Calculated properties

DFT (r2SCAN) gives SnW3O9 [P6/mmm] a volume of 13.8 Å³ per atom.

DFT (r2SCAN) gives CuLuO2 [P63/mmc, hexagonal] a volume of 14.5 Å³ per atom.

vdW-DF-cx gives BiTiSbO6 [P312] a volume of 13.1 Å³ per atom.

r2SCAN+U gives Cu3AsO3 [R3c, rhombohedral] (non-spin-polarized) a volume of 14.8 Å³ per atom.